Q: What does DFT (r2SCAN) give for a nitrogen dangling bond with two Ga neighbours and one Al neighbour plus an added H atom, near the interface of Si<sub>3</sub>N<sub>4</sub> grown on the polar faces of Al<sub>0.25</sub>Ga<sub>0.75</sub>N (in the Al<sub>0.25</sub>Ga<sub>0.75</sub>N, 1.0 Å away from interface 2 with Si<sub>3</sub>N<sub>4</sub>, nitrogen face (000-1)) (remark: one site in one model; this method missed its lab check)?
A: The N-H bond length (charge state 0) is 1.010 Å, the harmonic N-H stretch wavenumber (charge state 0) is 3544 cm-1, the anharmonic N-H stretch wavenumber (charge state 0) is 3389 cm-1, the harmonic N-D stretch wavenumber (charge state 0) is 2590 cm-1 and the anharmonic N-D stretch wavenumber (charge state 0) is 2506 cm-1.

Task: estimate the DFT (r2SCAN) result for a near-interface Si dangling bond (3 × N back bonds) with NH<sub>2</sub> added, Si<sub>3</sub>N<sub>4</sub> on polar GaN faces (a-Si<sub>3</sub>N<sub>4</sub>/GaN(000-1) N-face, interface 2, 5.1 Å into the a-Si<sub>3</sub>N<sub>4</sub>) (remark: one site in one model; this method missed its lab check).
Answer: N-H bond length (charge state 0) 1.005 Å, harmonic N-H stretch wavenumber (charge state 0) 3624 cm-1, anharmonic N-H stretch wavenumber (charge state 0) 3478 cm-1, harmonic N-D stretch wavenumber (charge state 0) 2648 cm-1 and anharmonic N-D stretch wavenumber (charge state 0) 2570 cm-1